Calculations on trigonal InGaWO<sub>6</sub> (P-31c) with rSCAN (remark: doubtful: it includes the strain energy of another functional's geometry) yield an energy of formation of -2.09 eV/atom. Calculations on ScAg3As2O8 (C2/m) with MS2 (remark: doubtful: it includes the strain energy of another functional's geometry) yield an energy of formation of -1.38 eV/atom. With MACE-MPA-0 (machine-learned potential), we obtain for rhombohedral Ba<sub>4</sub>Zn<sub>2</sub>Al (R-3m) an energy of formation of -0.08 eV/atom. Calculations on trigonal Ga<sub>3</sub>PAsSb (P3m1) (P3m1-type order, 8% pairs of dissimilar atoms) with PET-MAD-S 1.6 (machine-learned potential) yield an energy of formation of -0.34 eV/atom.